Relaxed structures from a DFT study of the aqueous equilibrium [Au(C3H4N2)(H2O)]⁺ + C3H4N2 ⇌ [Au(C3H4N2)2]⁺ + H2O; ligand, in any protonation state: pyrazole

They can include metastable forms and fragments. Learned potentials proposed many of the starting structures.

A dissolved species (1 Au, 6 C, 8 H and 4 N atoms, charge +1, singlet), relaxed in B3LYP-D4 in a continuum of water:
19
pbc="F F F"
Au 0.037 0.012 0.007
C -1.085 3.16 -2.489
C -0.36 3.923 -1.58
C 0.113 3.006 -0.628
N -0.302 1.768 -0.944
N -1.027 1.881 -2.074
H -1.633 3.43 -3.39
H -0.195 4.996 -1.603
H 0.722 3.17 0.258
C 0.068 -3.436 2.356
C 1.266 -3.68 1.693
C 1.435 -2.588 0.828
N 0.403 -1.739 0.961
N -0.415 -2.269 1.891
H -0.47 -4 3.115
H 1.928 -4.532 1.819
H 2.235 -2.37 0.125
H -1.446 1.059 -2.505
H -1.274 -1.791 2.159

A dissolved species (1 Au, 6 C, 8 H and 4 N atoms, charge +1, singlet), relaxed in B3LYP-D4 in a continuum of water:
19
pbc="F F F"
Au -0.004 0.015 -0.013
C -2.039 1.909 3.099
C -0.93 2.748 3.091
C -0.102 2.252 2.075
N -0.674 1.179 1.505
N -1.847 0.985 2.139
H -2.94 1.899 3.71
H -0.747 3.605 3.735
H 0.866 2.605 1.726
C 1.916 -2.634 -2.603
C 1.052 -2.082 -3.543
C 0.295 -1.138 -2.835
N 0.677 -1.121 -1.547
N 1.66 -2.035 -1.426
H 2.685 -3.4 -2.683
H 0.981 -2.33 -4.599
H -0.497 -0.476 -3.179
H -2.46 0.216 1.872
H 2.107 -2.198 -0.525

A dissolved species (1 Au, 6 C, 8 H and 4 N atoms, charge +1, singlet), relaxed in B3LYP-D4 in a continuum of water:
19
pbc="F F F"
Au 0.001 0.01 -0.052
C 1.245 3.694 1.462
C 1.636 3.917 0.146
C 1.289 2.745 -0.543
N 0.723 1.87 0.304
N 0.705 2.461 1.515
H 1.311 4.312 2.355
H 2.108 4.807 -0.26
H 1.414 2.487 -1.592
C -1.3 -3.954 -0.061
C -1.586 -3.685 -1.395
C -1.204 -2.349 -1.589
N -0.719 -1.843 -0.443
N -0.784 -2.83 0.472
H -1.424 -4.851 0.543
H -2.012 -4.364 -2.128
H -1.253 -1.73 -2.482
H 0.315 1.978 2.322
H -0.465 -2.674 1.427

A dissolved species with 12 outer waters (1 Au, 6 C, 32 H, 4 N and 12 O atoms, charge +1, singlet), relaxed in B3LYP-D4 in a continuum of water:
55
pbc="F F F"
Au 2.16 1.855 1.046
C 1.375 4.119 -2.355
C 1.874 5.166 -1.584
C 2.207 4.582 -0.354
N 1.926 3.268 -0.387
N 1.422 3.002 -1.608
H 0.994 4.089 -3.374
H 1.98 6.208 -1.873
H 2.629 5.03 0.543
C 2.155 -1.536 3.446
C 2.894 -0.741 4.321
C 3.014 0.497 3.671
N 2.385 0.445 2.485
N 1.872 -0.794 2.363
H 1.811 -2.565 3.521
H 3.294 -1.02 5.292
H 3.513 1.41 3.988
H 1.128 2.03 -1.866
H 1.301 -1.027 1.518
O 0.624 0.44 -2.268
H -0.355 0.498 -2.401
H 0.695 -0.089 -1.437
O -3.213 -3.71 -5.101
H -3.3 -3.273 -5.963
H -2.864 -4.591 -5.311
O -1.647 -2.292 -3.324
H -2.17 -2.804 -3.984
H -0.745 -2.159 -3.706
O -1.442 1.055 0.67
H -1.499 1.707 -0.044
H -1.23 1.567 1.496
O -1.469 -1.965 3.226
H -0.697 -2.417 2.855
H -2.018 -1.717 2.439
O -2.119 0.305 -2.578
H -2.082 -0.642 -2.859
H -2.506 0.286 -1.689
O -0.619 0.214 4.653
H 0.304 0.042 4.898
H -0.898 -0.581 4.132
O -2.948 -1.262 1.011
H -2.517 -1.862 0.362
H -2.534 -0.386 0.844
O -1.45 -2.889 -0.704
H -1.546 -2.776 -1.686
H -1.366 -3.84 -0.544
O 0.347 -0.957 0.103
H -0.294 -0.243 0.342
H -0.217 -1.726 -0.145
O 0.886 -1.582 -4.154
H 0.92 -0.843 -3.498
H 1.595 -2.187 -3.889
O -0.857 2.34 2.977
H 0.022 2.735 2.873
H -0.726 1.587 3.611
